Computed values

monoclinic hafnium dioxide (P21/c), silicon on the hafnium site paired with aluminum on the hafnium site by HSE -> defect magnetic moment μ in the q = 0 state 1 μB, defect magnetic moment μ in the q = -1 state 0 μB
zinc-blende SiGe (F-43m), Ga on Si's site next to interstitial F, an ordered alloy by HSE (remark: Ga_Si–F_i can rearrange into a lower defect) -> defect magnetic moment μ in the q = -2 state 0 μB
β-gallia (C2/m), beryllium on the gallium site paired with aluminum on the gallium site by HSE -> defect magnetic moment μ in the q = +1 state 2 μB, defect magnetic moment μ in the q = 0 state 1 μB, defect magnetic moment μ in the q = -1 state 0 μB
c-boron nitride, sulfur on the nitrogen site paired with sulfur on the nitrogen site by HSE -> defect magnetic moment μ in the q = +2 state 0 μB, defect magnetic moment μ in the q = 0 state 0 μB